First-principles data

crystal	system	functional	remark	result
SiH* → H* + Si* on Ir(211)	-	RPBE//rev-vdW-DF2	-	energy barrier for the surface reaction from the adsorbed initial state 0.30 eV
the reaction TiCpN* → TiN* + (Cp)* on N/Ti-terminated TiN(100)	-	r2SCAN+rVV10//rev-vdW-DF2	the same calculation in rev-vdW-DF2 missed its lab check	energy barrier for the surface reaction from the adsorbed initial state 1.73 eV
loss of one H atom from adsorbed CH$_2$C(CH$_2$)CH$_2$O to the Ru(0001) surface, leaving CH$_2$C(CH$_2$)CHO* and H*	-	optB88-vdW//rev-vdW-DF2	the same calculation in rev-vdW-DF2 missed its lab check	energy barrier for the surface reaction from the adsorbed initial state 0.38 eV
the reaction CHC(CH)N* → CHCCH* + N* on Mo(111)	-	optB88-vdW//rev-vdW-DF2	the same calculation in rev-vdW-DF2 missed its lab check	energy barrier for the surface reaction from the adsorbed initial state 0.68 eV
elementary step *CH$_3$CH$_2$CH$_2$CH$_3$ → *CH$_3$CH$_2$CH$_2$CH$_2$ + *H on tetragonal-phase MoSi$_2$(110) with mixed Mo/Si termination	-	optB88-vdW//rev-vdW-DF2	the same calculation in rev-vdW-DF2 missed its lab check	energy barrier for the surface reaction from the adsorbed initial state 1.08 eV; saddle-point energy with respect to the gaseous reactant 0.45 eV
reaction Rh(EtCp)(chd)* → Rh(cyclo[CH2CHCHCHCHCH])(EtCp)* + H* on Rh(211)	chd: 1,3-cyclohexadiene	RPBE//rev-vdW-DF2	further bonds break past the saddle	energy barrier for the surface reaction from the adsorbed initial state 0.62 eV; saddle-point energy with respect to the gaseous reactant 0.18 eV